DFT results

HSE06+D3(BJ) gives C$_{6}$H$_{9}$FO$_{4}$ (space group P2$_{1}$2$_{1}$2$_{1}$) (under 6 GPa pressure) a computed lowest direct bandgap of 5.922 eV. r2SCAN predicts that Mg$_{5}$FeNi$_{2}$O$_{8}$ (space group P4/mmm) (remark: not the ground state) has a C13 of 111.2 GPa, a C33 of 339.0 GPa, a C44 of 107.5 GPa, a largest atomic spin magnetic moment of 3.644 μB, a Poisson's ratio ν$_{H}$ in the Hill approximation of 0.254 and a longitudinal wave speed c$_{L}$ in a polycrystal of 8.306 km/s. r2SCAN gives Ba2TaPbO6 (space group P4/mmm) a density of states N(E) averaged over approximately E$_{F}$ ± 0.2 eV of 0.077 states/eV per atom, a G$_{VRH}$ of 70.34 GPa, a Young's modulus (Voigt–Reuss–Hill average) of 177.6 GPa, a C11 of 278.3 GPa, a C12 of 74.48 GPa and a C13 of 55.95 GPa. GFN1-xTB (tight binding) predicts that Ge$_{7}$C (space group P$\bar{4}$3m) ((111) plane strained biaxially by +1.6%) has a density of states N(E) averaged over approximately E$_{F}$ ± 0.2 eV of 0.099 states/eV per atom, an E$_{strain}$ of 4.960 meV per atom and an average in-plane normal stress (+ tensile, − compressive) of 2.281 GPa.